First-principles data

Calculations on antifluorite Li2S in Fm-3m, no. 225 with r²SCAN yield a wavenumber of the most intense infrared band of 333 cm^-1, an integrated intensity of the strongest infrared absorption band of 1085 km/mol, a combined IR intensity of all vibrational modes of 1085 km/mol and a highest polar LO phonon frequency of 469 cm^-1.
With r²SCAN+U and HSE06, we obtain for FeW3(PO4)6 in P1, no. 1 a wavenumber of the most intense infrared band of 873 cm^-1, an integrated intensity of the strongest infrared absorption band of 4015 km/mol, a combined IR intensity of all vibrational modes of 48455 km/mol and a highest polar LO phonon frequency of 1291 cm^-1.
With r²SCAN and HSE06, we obtain for Ca2Cu(PO4)2 in P-1, no. 2 a wavenumber of the most intense infrared band of 986 cm^-1, an integrated intensity of the strongest infrared absorption band of 1845 km/mol, a combined IR intensity of all vibrational modes of 7773 km/mol and a highest polar LO phonon frequency of 1125 cm^-1.
Calculations on CsNaGeF6 in Pbcm, no. 57 with r²SCAN yield a wavenumber of the most intense infrared band of 603 cm^-1, an integrated intensity of the strongest infrared absorption band of 287 km/mol, a combined IR intensity of all vibrational modes of 1657 km/mol and a highest polar LO phonon frequency of 648 cm^-1.
Calculations on ZnFeF4 in Cmmm, no. 65 with r²SCAN+U and HSE06 yield a wavenumber of the most intense infrared band of 287 cm^-1, an integrated intensity of the strongest infrared absorption band of 400 km/mol, a combined IR intensity of all vibrational modes of 1393 km/mol and a highest polar LO phonon frequency of 538 cm^-1.
With r²SCAN, we obtain for SmOF in R-3m a wavenumber of the most intense infrared band of 402 cm^-1, an integrated intensity of the strongest infrared absorption band of 581 km/mol, a combined IR intensity of all vibrational modes of 1620 km/mol and a highest polar LO phonon frequency of 566 cm^-1.
With r²SCAN, we obtain for Ba3Nb2O2(PO4)4 in P-1, no. 2 a wavenumber of the most intense infrared band of 896 cm^-1, an integrated intensity of the strongest infrared absorption band of 4628 km/mol, a combined IR intensity of all vibrational modes of 24960 km/mol and a highest polar LO phonon frequency of 1185 cm^-1.
With r²SCAN+rVV10 and r²SCAN, we obtain for BaCaMgSb2 in Cmc2_1, no. 36 a wavenumber of the most intense infrared band of 171 cm^-1, an integrated intensity of the strongest infrared absorption band of 339 km/mol, a combined IR intensity of all vibrational modes of 1299 km/mol and a highest polar LO phonon frequency of 272 cm^-1.